First-principles data

PBEsol predicts that Al4CdMgO8 (F-43m) has a conduction-band effective mass of 0.34 m0.

optB88-vdW+U gives LiZnPO4 (I-4) a conduction-band effective mass of 0.52 m0.

r²SCAN+rVV10 gives Nb2Mg2Se7 (C2/m) a conduction-band effective mass of 0.34 m0.

TASK predicts that MgCd5S4Te2 (Pmm2) has a conduction-band effective mass of 0.21 m0.